Calculated properties

At the PBE level, the (1 1 0) facet of rock salt lanthanum antimonide (space group Fm-3m) (9.1 Å film) shows a theoretical energy gap of 0.00 eV. Measurements on bulk LaSb (NaCl type, Fm-3m) find a band gap of 0 eV (a metal, no gap).